[r2SCAN+U] Cs12Cu5V6O24 (space group C2/m): bulk modulus B0 = 23 GPa
[r²SCAN] La4Ti2W7O27 (space group Cmmm): bulk modulus B0 = 229 GPa